{"compound": "PrVO4", "space_group": "P21/c", "method": "r²SCAN shifted to the HSE06 gap", "remark": "4f levels left out", "photon energy hν at the 1 per micron onset of direct absorption [eV]": 5.18, "calculated onset–gap separation (E_onset − E_gap) [eV]": 0.09, "photon energy hν at the 10 per micron onset of direct absorption [eV]": 5.43, "α at 589 nm (direct transitions only) [per μm]": 0.00, "ideal solar cell efficiency η (thickness L = 0.5 μm, direct absorption) [%]": 0.0}
{"compound": "C16H15NO5", "space_group": "P21, #4", "method": "r²SCAN+rVV10 shifted to the HSE06 gap", "photon energy hν at the 1 per micron onset of direct absorption [eV]": 4.22, "calculated onset–gap separation (E_onset − E_gap) [eV]": 0.03, "photon energy hν at the 10 per micron onset of direct absorption [eV]": 4.26, "α at 589 nm (direct transitions only) [per μm]": 0.00, "ideal solar cell efficiency η (thickness L = 0.5 μm, direct absorption) [%]": 0.0}
{"compound": "hilgardite-type Eu2B5O9Cl", "method": "r²SCAN shifted to the HSE06 gap", "photon energy hν at the 1 per micron onset of direct absorption [eV]": 3.92, "calculated onset–gap separation (E_onset − E_gap) [eV]": 0.57, "photon energy hν at the 10 per micron onset of direct absorption [eV]": 4.14, "α at 589 nm (direct transitions only) [per μm]": 0.00, "ideal solar cell efficiency η (thickness L = 0.5 μm, direct absorption) [%]": 0.3}
{"compound": "LaKGeS4", "space_group": "P21, #4", "method": "r²SCAN+rVV10 shifted to the HSE06 gap", "photon energy hν at the 1 per micron onset of direct absorption [eV]": 3.75, "calculated onset–gap separation (E_onset − E_gap) [eV]": 0.41, "photon energy hν at the 10 per micron onset of direct absorption [eV]": 4.23, "α at 589 nm (direct transitions only) [per μm]": 0.00, "ideal solar cell efficiency η (thickness L = 0.5 μm, direct absorption) [%]": 0.6}
{"compound": "BiPbF7", "space_group": "P21, #4", "method": "r²SCAN shifted to the HSE06 gap", "photon energy hν at the 1 per micron onset of direct absorption [eV]": 3.59, "calculated onset–gap separation (E_onset − E_gap) [eV]": 0.40, "photon energy hν at the 10 per micron onset of direct absorption [eV]": 4.08, "α at 589 nm (direct transitions only) [per μm]": 0.00, "ideal solar cell efficiency η (thickness L = 0.5 μm, direct absorption) [%]": 0.8}
{"compound": "UO2F2", "space_group": "R-3m, #166", "method": "r²SCAN+rVV10 shifted to the HSE06 gap", "photon energy hν at the 1 per micron onset of direct absorption [eV]": 5.43, "calculated onset–gap separation (E_onset − E_gap) [eV]": 0.43, "photon energy hν at the 10 per micron onset of direct absorption [eV]": 6.39, "α at 589 nm (direct transitions only) [per μm]": 0.00, "ideal solar cell efficiency η (thickness L = 0.5 μm, direct absorption) [%]": 0.0}
{"compound": "Na5BiP4O14", "space_group": "P-1, #2", "method": "r²SCAN shifted to the HSE06 gap", "photon energy hν at the 1 per micron onset of direct absorption [eV]": 6.16, "calculated onset–gap separation (E_onset − E_gap) [eV]": 0.12, "photon energy hν at the 10 per micron onset of direct absorption [eV]": 6.49, "α at 589 nm (direct transitions only) [per μm]": 0.00, "ideal solar cell efficiency η (thickness L = 0.5 μm, direct absorption) [%]": 0.0}
{"compound": "NbOBr3", "space_group": "P-421m, #113", "method": "r²SCAN+rVV10 shifted to the HSE06 gap", "photon energy hν at the 1 per micron onset of direct absorption [eV]": 3.15, "calculated onset–gap separation (E_onset − E_gap) [eV]": 0.18, "photon energy hν at the 10 per micron onset of direct absorption [eV]": 3.27, "α at 589 nm (direct transitions only) [per μm]": 0.00, "ideal solar cell efficiency η (thickness L = 0.5 μm, direct absorption) [%]": 3.2}
{"compound": "Cr3SCl7", "space_group": "P3m1", "method": "r²SCAN+U+rVV10 shifted to the HSE06 gap", "photon energy hν at the 1 per micron onset of direct absorption [eV]": 3.33, "calculated onset–gap separation (E_onset − E_gap) [eV]": 0.14, "photon energy hν at the 10 per micron onset of direct absorption [eV]": 3.41, "α at 589 nm (direct transitions only) [per μm]": 0.00, "ideal solar cell efficiency η (thickness L = 0.5 μm, direct absorption) [%]": 2.0}
{"compound": "C10H10N4O2", "space_group": "C2/c, #15", "method": "r²SCAN+rVV10 shifted to the HSE06 gap", "photon energy hν at the 1 per micron onset of direct absorption [eV]": 3.78, "calculated onset–gap separation (E_onset − E_gap) [eV]": 0.03, "photon energy hν at the 10 per micron onset of direct absorption [eV]": 3.78, "α at 589 nm (direct transitions only) [per μm]": 0.00, "ideal solar cell efficiency η (thickness L = 0.5 μm, direct absorption) [%]": 0.3}
{"compound": "C9H12N4O2S", "space_group": "C2/m, #12", "method": "r²SCAN+rVV10 shifted to the HSE06 gap", "photon energy hν at the 1 per micron onset of direct absorption [eV]": 4.15, "calculated onset–gap separation (E_onset − E_gap) [eV]": 0.42, "photon energy hν at the 10 per micron onset of direct absorption [eV]": 4.31, "α at 589 nm (direct transitions only) [per μm]": 0.00, "ideal solar cell efficiency η (thickness L = 0.5 μm, direct absorption) [%]": 0.0}
{"compound": "C8H7FO2", "space_group": "P21/c, #14", "method": "r²SCAN+rVV10 shifted to the HSE06 gap", "photon energy hν at the 1 per micron onset of direct absorption [eV]": 3.77, "calculated onset–gap separation (E_onset − E_gap) [eV]": 0.33, "photon energy hν at the 10 per micron onset of direct absorption [eV]": 3.87, "α at 589 nm (direct transitions only) [per μm]": 0.00, "ideal solar cell efficiency η (thickness L = 0.5 μm, direct absorption) [%]": 0.3}
{"compound": "AlAgGe2O6", "space_group": "C2/c, #15", "method": "r²SCAN shifted to the HSE06 gap", "photon energy hν at the 1 per micron onset of direct absorption [eV]": 4.47, "calculated onset–gap separation (E_onset − E_gap) [eV]": 1.23, "photon energy hν at the 10 per micron onset of direct absorption [eV]": 6.03, "α at 589 nm (direct transitions only) [per μm]": 0.00, "ideal solar cell efficiency η (thickness L = 0.5 μm, direct absorption) [%]": 0.2}
{"compound": "Gd3(SeO3)4F", "space_group": "P63mc", "method": "r²SCAN shifted to the HSE06 gap", "photon energy hν at the 1 per micron onset of direct absorption [eV]": 5.78, "calculated onset–gap separation (E_onset − E_gap) [eV]": 0.23, "photon energy hν at the 10 per micron onset of direct absorption [eV]": 6.00, "α at 589 nm (direct transitions only) [per μm]": 0.00, "ideal solar cell efficiency η (thickness L = 0.5 μm, direct absorption) [%]": 0.0}
{"compound": "C10H10O4", "space_group": "P21/c, #14", "method": "r²SCAN+rVV10 shifted to the HSE06 gap", "photon energy hν at the 1 per micron onset of direct absorption [eV]": 5.48, "calculated onset–gap separation (E_onset − E_gap) [eV]": 0.04, "photon energy hν at the 10 per micron onset of direct absorption [eV]": 5.67, "α at 589 nm (direct transitions only) [per μm]": 0.00, "ideal solar cell efficiency η (thickness L = 0.5 μm, direct absorption) [%]": 0.0}
{"compound": "InGaBr4", "space_group": "P2/c", "method": "r²SCAN+rVV10 shifted to the HSE06 gap", "photon energy hν at the 1 per micron onset of direct absorption [eV]": 3.91, "calculated onset–gap separation (E_onset − E_gap) [eV]": 0.37, "photon energy hν at the 10 per micron onset of direct absorption [eV]": 4.37, "α at 589 nm (direct transitions only) [per μm]": 0.00, "ideal solar cell efficiency η (thickness L = 0.5 μm, direct absorption) [%]": 0.2}
{"compound": "CdKRbH4", "space_group": "Cmcm, #63", "method": "r²SCAN shifted to the HSE06 gap", "photon energy hν at the 1 per micron onset of direct absorption [eV]": 4.84, "calculated onset–gap separation (E_onset − E_gap) [eV]": 0.84, "photon energy hν at the 10 per micron onset of direct absorption [eV]": 5.30, "α at 589 nm (direct transitions only) [per μm]": 0.00, "ideal solar cell efficiency η (thickness L = 0.5 μm, direct absorption) [%]": 0.0}
{"compound": "RhSnSbO6", "space_group": "P42nm", "method": "r²SCAN shifted to the HSE06 gap", "photon energy hν at the 1 per micron onset of direct absorption [eV]": 3.50, "calculated onset–gap separation (E_onset − E_gap) [eV]": 0.85, "photon energy hν at the 10 per micron onset of direct absorption [eV]": 3.99, "α at 589 nm (direct transitions only) [per μm]": 0.00, "ideal solar cell efficiency η (thickness L = 0.5 μm, direct absorption) [%]": 1.7}
{"compound": "WO3", "space_group": "P-421m, #113", "method": "r²SCAN shifted to the HSE06 gap", "photon energy hν at the 1 per micron onset of direct absorption [eV]": 3.73, "calculated onset–gap separation (E_onset − E_gap) [eV]": 0.38, "photon energy hν at the 10 per micron onset of direct absorption [eV]": 3.95, "α at 589 nm (direct transitions only) [per μm]": 0.00, "ideal solar cell efficiency η (thickness L = 0.5 μm, direct absorption) [%]": 0.6}
{"compound": "K4FeP2S8", "space_group": "P-1", "method": "r²SCAN+rVV10 shifted to the HSE06 gap", "photon energy hν at the 1 per micron onset of direct absorption [eV]": 3.66, "calculated onset–gap separation (E_onset − E_gap) [eV]": 0.55, "photon energy hν at the 10 per micron onset of direct absorption [eV]": 4.49, "α at 589 nm (direct transitions only) [per μm]": 0.00, "ideal solar cell efficiency η (thickness L = 0.5 μm, direct absorption) [%]": 0.5}
{"compound": "C7H8O4", "space_group": "P21/c, #14", "method": "r²SCAN+rVV10 shifted to the HSE06 gap", "photon energy hν at the 1 per micron onset of direct absorption [eV]": 6.37, "calculated onset–gap separation (E_onset − E_gap) [eV]": 0.09, "photon energy hν at the 10 per micron onset of direct absorption [eV]": 7.19, "α at 589 nm (direct transitions only) [per μm]": 0.00, "ideal solar cell efficiency η (thickness L = 0.5 μm, direct absorption) [%]": 0.0}
{"compound": "Cu2CaK2Br6", "space_group": "C2/m, #12", "method": "r²SCAN+rVV10 shifted to the HSE06 gap", "photon energy hν at the 1 per micron onset of direct absorption [eV]": 3.93, "calculated onset–gap separation (E_onset − E_gap) [eV]": 0.27, "photon energy hν at the 10 per micron onset of direct absorption [eV]": 4.43, "α at 589 nm (direct transitions only) [per μm]": 0.00, "ideal solar cell efficiency η (thickness L = 0.5 μm, direct absorption) [%]": 0.1}
{"compound": "C12H7Br2N", "space_group": "P21, #4", "method": "r²SCAN+rVV10 shifted to the HSE06 gap", "photon energy hν at the 1 per micron onset of direct absorption [eV]": 3.67, "calculated onset–gap separation (E_onset − E_gap) [eV]": 0.06, "photon energy hν at the 10 per micron onset of direct absorption [eV]": 3.70, "α at 589 nm (direct transitions only) [per μm]": 0.00, "ideal solar cell efficiency η (thickness L = 0.5 μm, direct absorption) [%]": 0.6}
{"compound": "MgC2", "space_group": "P42/mnm, #136", "method": "r²SCAN shifted to the HSE06 gap", "photon energy hν at the 1 per micron onset of direct absorption [eV]": 4.02, "calculated onset–gap separation (E_onset − E_gap) [eV]": 0.25, "photon energy hν at the 10 per micron onset of direct absorption [eV]": 5.73, "α at 589 nm (direct transitions only) [per μm]": 0.00, "ideal solar cell efficiency η (thickness L = 0.5 μm, direct absorption) [%]": 0.0}